{"compound": "orthorhombic barium zirconium fluoride (BaZrF₆)", "space_group": "Cmme, no. 67", "method": "r2SCAN", "average QTAIM charge of Ba [e]": 1.77, "average QTAIM charge of Zr [e]": 2.90, "average QTAIM charge of F [e]": -0.78}
{"compound": "triclinic C₈H₁₆N₂O₈S₂", "space_group": "P1̄, no. 2", "method": "r²SCAN+rVV10", "average QTAIM charge of C [e]": 0.93, "average QTAIM charge of H [e]": 0.32, "average QTAIM charge of O [e]": -1.26, "average QTAIM charge of N [e]": -1.14, "average QTAIM charge of S [e]": -0.04}
{"compound": "In2SnSbTe4", "space_group": "P2/m", "method": "r²SCAN+rVV10", "average QTAIM charge of In [e]": 0.61, "average QTAIM charge of Sn [e]": 0.67, "average QTAIM charge of Sb [e]": 0.52, "average QTAIM charge of Te [e]": -0.60}
{"compound": "Hf3Zr5N8", "space_group": "R-3m", "method": "r2SCAN", "average QTAIM charge of Hf [e]": 2.12, "average QTAIM charge of Zr [e]": 1.92, "average QTAIM charge of N [e]": -2.00}
{"compound": "tetragonal strontium palladium bismuth arsenide (Sr₂Pd₄Bi₃As)", "space_group": "P4̄m2, no. 115", "method": "r2SCAN", "average QTAIM charge of Sr [e]": 1.45, "average QTAIM charge of Pd [e]": -0.59, "average QTAIM charge of Bi [e]": -0.03, "average QTAIM charge of As [e]": -0.44}
{"compound": "Ga3Al2", "space_group": "P-1", "method": "r2SCAN", "average QTAIM charge of Ga [e]": -0.40, "average QTAIM charge of Al [e]": 0.61}
{"compound": "tetragonal strontium rhodium gold germanide (Sr₂RhAu₃Ge₄)", "space_group": "P4̄m2, no. 115", "method": "r2SCAN", "average QTAIM charge of Sr [e]": 1.44, "average QTAIM charge of Rh [e]": -0.57, "average QTAIM charge of Au [e]": -0.91, "average QTAIM charge of Ge [e]": 0.10}
{"compound": "orthorhombic Na₄Ag₂AsP", "space_group": "Amm2, no. 38", "method": "r2SCAN", "average QTAIM charge of Na [e]": 0.82, "average QTAIM charge of Ag [e]": -0.29, "average QTAIM charge of As [e]": -1.34, "average QTAIM charge of P [e]": -1.35}
{"compound": "triclinic cesium tin vanadium bromide (CsSn₂VBr₈)", "space_group": "P1̄, no. 2", "method": "r²SCAN+U+rVV10", "average QTAIM charge of Cs [e]": 0.86, "average QTAIM charge of Sn [e]": 1.19, "average QTAIM charge of V [e]": 1.62, "average QTAIM charge of Br [e]": -0.61}
{"compound": "trigonal uranium zirconium selenide (UZr₂Se₆)", "space_group": "P3̄1m, no. 162", "method": "r²SCAN+rVV10", "average QTAIM charge of U [e]": 1.96, "average QTAIM charge of Zr [e]": 2.03, "average QTAIM charge of Se [e]": -1.00}
{"compound": "Sc2IrPdIn4", "space_group": "Amm2", "method": "r2SCAN", "average QTAIM charge of Sc [e]": 1.58, "average QTAIM charge of Ir [e]": -1.80, "average QTAIM charge of Pd [e]": -1.35, "average QTAIM charge of In [e]": 0.00}
{"compound": "monoclinic zinc chromium oxide (ZnCr₂O₆)", "space_group": "C2/m, no. 12", "method": "r²SCAN+U", "average QTAIM charge of Zn [e]": 1.46, "average QTAIM charge of Cr [e]": 2.15, "average QTAIM charge of O [e]": -0.96}
{"compound": "orthorhombic strontium gold phosphide (Sr₆Au₂P)", "space_group": "Pnnm, no. 58", "method": "r2SCAN", "average QTAIM charge of Sr [e]": 1.13, "average QTAIM charge of Au [e]": -2.30, "average QTAIM charge of P [e]": -2.19}
{"compound": "hexagonal zirconium nickel phosphide (ZrNiP)", "space_group": "P6₃/mmc, no. 194", "method": "r2SCAN", "average QTAIM charge of Zr [e]": 1.74, "average QTAIM charge of Ni [e]": -0.58, "average QTAIM charge of P [e]": -1.16}
{"compound": "Sc2RhIrAl4", "space_group": "Amm2", "method": "r2SCAN", "average QTAIM charge of Sc [e]": 1.60, "average QTAIM charge of Rh [e]": -3.70, "average QTAIM charge of Ir [e]": -4.30, "average QTAIM charge of Al [e]": 1.20}
{"compound": "tetragonal Ni-Pt-Bi compound NiPt₅Bi", "space_group": "P4/mmm, no. 123", "method": "r2SCAN", "average QTAIM charge of Ni [e]": 0.60, "average QTAIM charge of Pt [e]": -0.28, "average QTAIM charge of Bi [e]": 0.81}
{"compound": "tetragonal strontium rhodium aluminum silicide (SrRhAlSi₂)", "space_group": "I4̄m2, no. 119", "method": "r2SCAN", "average QTAIM charge of Sr [e]": 1.32, "average QTAIM charge of Rh [e]": -1.07, "average QTAIM charge of Al [e]": 1.89, "average QTAIM charge of Si [e]": -1.07}
{"compound": "PdPtB", "space_group": "P2/m", "method": "r2SCAN", "average QTAIM charge of Pd [e]": 0.00, "average QTAIM charge of Pt [e]": -0.34, "average QTAIM charge of B [e]": 0.33}
{"compound": "tetragonal RbIF₈", "space_group": "P4/nmm, no. 129", "method": "r2SCAN", "average QTAIM charge of Rb [e]": 0.95, "average QTAIM charge of I [e]": 4.02, "average QTAIM charge of F [e]": -0.62}
{"compound": "monoclinic cesium rubidium hafnium oxide (CsRbHfO₃)", "space_group": "C2/c, no. 15", "method": "r2SCAN", "average QTAIM charge of Cs [e]": 0.84, "average QTAIM charge of Rb [e]": 0.83, "average QTAIM charge of Hf [e]": 2.54, "average QTAIM charge of O [e]": -1.40}
{"compound": "BaAg2RuF8", "space_group": "P2/m", "method": "r2SCAN", "average QTAIM charge of Ag [e]": 0.83, "average QTAIM charge of Ba [e]": 1.73, "average QTAIM charge of Ru [e]": 2.17, "average QTAIM charge of F [e]": -0.69}
{"compound": "tetragonal Pd-Bi compound Pd₈Bi", "space_group": "I4/mmm, no. 139", "method": "r2SCAN", "average QTAIM charge of Pd [e]": -0.09, "average QTAIM charge of Bi [e]": 0.75}
{"compound": "RhGa2Ge", "space_group": "Cmcm", "method": "r2SCAN", "average QTAIM charge of Rh [e]": -0.81, "average QTAIM charge of Ga [e]": 0.25, "average QTAIM charge of Ge [e]": 0.31}
{"compound": "NdP3O9", "space_group": "C2221", "method": "r2SCAN", "average QTAIM charge of Nd [e]": 2.42, "average QTAIM charge of P [e]": 3.89, "average QTAIM charge of O [e]": -1.57}
{"compound": "orthorhombic rubidium tungsten sulfide (Rb₂WS₄)", "space_group": "Pnma, no. 62", "method": "r²SCAN+rVV10", "average QTAIM charge of Rb [e]": 0.84, "average QTAIM charge of W [e]": 1.82, "average QTAIM charge of S [e]": -0.87}
{"compound": "orthorhombic La-Ir-Zn compound LaIrZn", "space_group": "Pnma, no. 62", "method": "r2SCAN", "average QTAIM charge of La [e]": 1.43, "average QTAIM charge of Ir [e]": -1.54, "average QTAIM charge of Zn [e]": 0.11}
{"compound": "tetragonal lead tin selenide (Pb₃SnSe₄)", "space_group": "P4/mmm, no. 123", "method": "r²SCAN+rVV10", "average QTAIM charge of Pb [e]": 0.94, "average QTAIM charge of Sn [e]": 0.92, "average QTAIM charge of Se [e]": -0.94}
{"compound": "monoclinic molybdenum arsenide (MoAs₂)", "space_group": "C2/m, no. 12", "method": "r2SCAN", "average QTAIM charge of Mo [e]": 0.76, "average QTAIM charge of As [e]": -0.38}
{"compound": "tetragonal La-Pd-Zn compound La₂Pd₂Zn", "space_group": "P4/mbm, no. 127", "method": "r2SCAN", "average QTAIM charge of La [e]": 1.41, "average QTAIM charge of Pd [e]": -1.17, "average QTAIM charge of Zn [e]": -0.48}
{"compound": "Ni2CoGe", "space_group": "I4/mmm", "method": "r2SCAN", "average QTAIM charge of Ni [e]": -0.10, "average QTAIM charge of Co [e]": 0.12, "average QTAIM charge of Ge [e]": 0.08}
{"compound": "monoclinic C₆H₁₄AgClN₂O₄", "space_group": "P2₁/m, no. 11", "method": "r²SCAN+rVV10", "average QTAIM charge of Ag [e]": 0.54, "average QTAIM charge of C [e]": 0.12, "average QTAIM charge of O [e]": -1.05, "average QTAIM charge of N [e]": -1.10, "average QTAIM charge of H [e]": 0.13, "average QTAIM charge of Cl [e]": 3.28}
{"compound": "tetragonal francium palladium fluoride (Fr₃PdF₅)", "space_group": "P4/mbm, no. 127", "method": "r2SCAN", "average QTAIM charge of Fr [e]": 0.93, "average QTAIM charge of Pd [e]": 1.03, "average QTAIM charge of F [e]": -0.76}